Simulation summary

We ran DFT (PBEsol) on K2NaNb3S9 (P3m1) (remark: doubtful: it includes the strain energy of another functional's geometry) and found that its formation energy from the elements is -0.94 eV/atom.
When a sheet of LiSbSe2 (P4/nmm) (1 layer) is calculated with revPBE+D3(BJ) (remark: doubtful: it includes the strain energy of another functional's geometry), the formation energy from the elements is -0.53 eV/atom.
We ran DFT (r2SCAN) on monoclinic MoSTe (Cm) (remark: doubtful: it includes the strain energy of another functional's geometry) and found that its formation energy from the elements is -0.63 eV/atom.
We ran PBE+D3(BJ) on rhombohedral Si₂CGe (R3m) and found that its formation energy from the elements is 0.38 eV/atom.
When trigonal MgZn₂O₃ (P3m1) is calculated with DFT (PBE), the formation energy from the elements is -1.81 eV/atom.
When rhombohedral ScAlCl₆ (R-3) is calculated with DFT (PBE), the formation energy from the elements is -1.73 eV/atom.
When a two-dimensional crystal of monoclinic Bi₂SbGaTe₆ (Cm) (1 layer) is calculated with PET-OMat-S (machine-learned potential) (remark: doubtful: it includes the strain energy of another functional's geometry), the formation energy from the elements is -0.17 eV/atom.
We ran DFT (PBEsol) on cubic CoCuAl (F-43m) and found that its formation energy from the elements is 0.23 eV/atom.
When TaMo3N4 (C2/m) is calculated with PET-OMat-S (machine-learned potential), the formation energy from the elements is -0.62 eV/atom.
When Hf2TiVSi8 (Cm) is calculated with DFT (r2SCAN) (remark: doubtful: it includes the strain energy of another functional's geometry), the formation energy from the elements is -0.44 eV/atom.
When tetragonal CsRbPdHgI₆ (I-4m2) is calculated with DFT (PBEsol) (remark: doubtful: it includes the strain energy of another functional's geometry), the formation energy from the elements is -0.94 eV/atom.
When BaSrH3NO6 (P-6) is calculated with DFT (PBEsol), the formation energy from the elements is -1.67 eV/atom.
We ran DFT (PBE) on monoclinic CsLiAu₂S₂ (C2/m) and found that its formation energy from the elements is -0.76 eV/atom.
We ran DFT (PBEsol) on elpasolite Rb₂NaScF₆ and found that its formation energy from the elements is -3.33 eV/atom.
We ran DFT (r2SCAN) on monoclinic FePdSi₂ (P2₁) (remark: doubtful: it includes the strain energy of another functional's geometry) and found that its formation energy from the elements is -0.24 eV/atom.
We ran DFT (r2SCAN) on trigonal K₃AgCrSeO₈ (P3m1) (remark: doubtful: it includes the strain energy of another functional's geometry) and found that its formation energy from the elements is -1.57 eV/atom.